- clean AlN(10-10) surface, surface Al atom (bonded to 3 N, and to C of the adsorbate; 0.2 Å above the adsorbate-free surface's top heavy atom) beside reacted SiMe3(NHSiMe3) (split into C5H16NSi2 (on Al and N) and CH3 (on Al)), coverage 0.59 per nm²: PBEsol ΔSCF on r2SCAN+rVV10 geometries (remark: its lab check passed, but had no case like this; its calibration, in a metal, may not carry over; other products may be lower) Al 2p3/2 core ionization energy (relative to the vacuum level of the surface with no adsorbate, calibrated using one experimental peak) 77.81 eV